DFT results

## Zn2Ge2AsP3 [C2]
r²SCAN results
mass density: 4.49 g/cm3
energy above the lowest-energy combination of other phases: 4 meV per atom
atomization energy per atom: 3.24 eV atom⁻¹

## CsLaZnTe3 [Cmcm, orthorhombic]
a fit to the RPA's screening (on r2SCAN's bands) results
range-separation parameter: 1.13 Å⁻¹

## Pb7TcS24 [Cm, monoclinic]
HSE06 results
computed smallest valence-to-conduction band separation at the same k-point: 0.40 eV

## NaSnN [P63mc]
HSE06 results
computed energy gap: 1.81 eV

## Mn3AlI7 [R-3, rhombohedral]
r2SCAN+U+rVV10 results
magnetic moment per atom: 0.00 μB per atom

## Bi2Pt2AuTe4 [C2/m]
r2SCAN+D4 results
formation energy from the elements: -0.28 eV atom⁻¹

## CsLiCa2Tc2O10 [P4/nmm, tetragonal]
r²SCAN results
mean atomic volume: 16.7 Å³ per atom

## CsPt5SbTe2 [Cmmm, orthorhombic]
r²SCAN results
magnetic moment per atom: 0.00 μB per atom